Computed values

Formula  Space group  System  experiment  Method  Result
tetragonal BaV₂P₂  No. 139  C-on-P substitution (C_P), sublattice concentration 1/10  -  r2SCAN  lattice constant a 3.797 Å; lattice constant c 13.53 Å; mean distance from the doped site to its 4 nearest neighbours 2.022 Å; change in volume per atom -1.239 %
orthorhombic Zn₄SSe₃  No. 38  Cd-on-Zn substitution (CdZn) (next to 4 Se), sublattice concentration 1/16  -  r2SCAN  lattice constant a 3.977 Å; lattice constant b 7.960 Å; lattice constant c 11.25 Å; mean distance from the doped site to its 4 nearest neighbours 2.590 Å; change in volume per atom 1.574 %
TlSe-type KInS₂  -  -  a = 7.769, c = 6.672 Å (TlSe type, normal conditions)  HSE06  lattice constant a 7.875 Å; lattice constant c 6.729 Å; density 3.470 g/cm³; mean distance to the nearest neighbour 2.710 Å; shortest distance between two atoms 2.491 Å
γ-titanium aluminide  No. 123  -  TiAl (tetragonal P4/mmm): a = 2.831, c = 4.067 Å (phase in multiphase Ta-doped Ti-Al alloy, XRD Rietveld refinement)  r2SCAN  lattice constant a 2.815 Å; lattice constant c 4.054 Å
SrPd4Al8  C2/m  -  -  r2SCAN  lattice constant a 10.42 Å; lattice constant b 8.906 Å; lattice constant c 5.409 Å
Ti5V7  P-3m1  -  -  r2SCAN  lattice constant a 5.029 Å; lattice constant c 8.222 Å; density 5.495 g/cm³; mean distance to the nearest neighbour 2.600 Å; shortest distance between two atoms 2.414 Å
tetragonal MgTi₂Sn  No. 123  -  -  r2SCAN  lattice constant a 4.149 Å; lattice constant c 4.334 Å
triclinic In₂GaAl₃As₆  No. 1  Si-on-Al substitution (SiAl) (site 2 of 3), sublattice concentration 1/12  -  r2SCAN  lattice constant a 4.110 Å; lattice constant b 8.253 Å; lattice constant c 9.178 Å; mean distance from the doped site to its 4 nearest neighbours 2.412 Å; change in volume per atom 0.199 %